When CsO in Cmce (+1.5% uniaxial strain along [010]) is calculated with DFT (r2SCAN), the length of lattice vector a is 7.541 Å, the lattice parameter b is 7.822 Å, the unit-cell parameter c is 7.170 Å, the crystal density is 4.677 g cm⁻³, the ⟨dNN⟩ is 2.229 Å and the minimum first-shell distance around O is 1.495 Å. Experimentally, unstrained CsO (Immm) has a density of 4.74 g/cm³ (powder, X-ray density).
We ran DFT (r2SCAN) on the beryllium cadmium oxide BeCdO2 in I-42d and found that its length of lattice vector a is 4.665 Å, its unit-cell parameter c is 7.679 Å, its crystal density is 6.097 g cm⁻³, its ⟨dNN⟩ is 1.804 Å, its minimum first-shell distance around Be is 1.663 Å and its maximum first-shell Be–neighbour separation r_max is 1.663 Å.